Simulation summary

With r²SCAN, we obtain for Ti2Co3Al3 (space group P-4m2) an electronic density of states near the Fermi level (within about 0.2 eV) of 0.902 states/eV per atom.
Calculations on Au3Cd3AlAs (space group Pmm2) with DFT-LDA yield an electronic density of states near the Fermi level (within about 0.2 eV) of 0.286 states/eV per atom.